Task: estimate the PBE0-D3(BJ) on r2SCAN+rVV10 geometries result for the reaction Si-CH3 + H2S → Si-SH + CH4 of one molecule with one Si-CH3 bond in organosilicate glass (SiCOH) with one methyl group to each Si (modelled as Si22C22O33H66) (at one 1.85 Å bond picked as typical, with the attacked Si bonded to 3 O and 1 C, and the leaving C to 3 H and 1 Si at angles of 110°, 111° and 112° to the bond) (remark: the same calculation in r2SCAN+rVV10 missed its lab check on reaction energies; the glass is a bond-switching model).
Answer: net reaction energy (zero at infinitely separated molecule and glass, byproduct evolved as free gas, exothermic negative) -0.73 eV

Q: What does optB88-vdW//rev-vdW-DF2 give for the H-transfer step from adsorbed CHCHCHCCHCH to the Rh(100) surface, CHCHCHCCHCH* → CHCHCCHCHC* + H* (remark: not checked against measurements)?
A: The Δ_rE for separately adsorbed species is -0.05 eV.